DFT results

Compound & Space group & Theory & Remark & Energy of mixing from FePdTe4 and FePtTe4 in the P2/m structure [meV/atom] \\
\hline
Fe2PdPtTe8 & C2/m & DFT (r2SCAN) & doubtful: it includes the strain energy of another functional's geometry & 0.478 \\